- CoLaSi(001) surface [#129]: r2SCAN Ead (intact CH₄, r2SCAN) -0.11 eV
- Ge₃Nd₂Ni(112) surface [#44]: r2SCAN Ead (intact CH₄, r2SCAN) -0.20 eV
- ErMn2Si2 [I4/mmm], (001) surface: r2SCAN Ead (intact CH₄, r2SCAN) -0.11 eV
- Bi₃Mg₄Rb₄Rh(001) surface [#12]: r2SCAN Ead (intact CH₄, r2SCAN) -0.09 eV
- BeMgN₄Si₂(010) surface [#7]: r2SCAN Ead (intact CH₄, r2SCAN) -0.24 eV
- Y3Zr2Sn3 [P63/mcm], (10-10) surface: r2SCAN Ead (intact CH₄, r2SCAN) -0.23 eV
- In₃₂PtSb₃₁(511) surface [#8]: r2SCAN Ead (intact CH₄, r2SCAN) -0.17 eV
- Ru₂SnY₂(112) surface [#71]: r2SCAN Ead (intact CH₄, r2SCAN) -0.22 eV
- La₅Tl₂(110) surface [#15]: r2SCAN Ead (intact CH₄, r2SCAN) -0.18 eV
- Ba₈O₆Sn(100) surface [#38]: r2SCAN Ead (intact CH₄, r2SCAN) -0.14 eV
- AlCu₄Sc(100) surface [#216]: r2SCAN Ead (intact CH₄, r2SCAN) -0.27 eV
- Sc₃Sn₃Zr₂(0001) surface [#193]: r2SCAN Ead (intact CH₄, r2SCAN) -0.25 eV
- B₂LaRh₂(001) surface [#139]: r2SCAN Ead (intact CH₄, r2SCAN) -0.13 eV
- CrO₄Ta(110) surface [#113]: r2SCAN Ead (intact CH₄, r2SCAN) -0.37 eV
- Co4Ni4IrCu3 [P-3m1], (0001) surface: r2SCAN Ead (intact CH₄, r2SCAN) -0.09 eV
- La₂Os(001) surface [#62]: r2SCAN Ead (intact CH₄, r2SCAN) -0.12 eV
- Ga₅N₇ZnZr(001) surface [#4]: r2SCAN Ead (intact CH₄, r2SCAN) -0.14 eV
- B₂Er₃Ni₁₃(0001) surface [#191]: r2SCAN Ead (intact CH₄, r2SCAN) -0.11 eV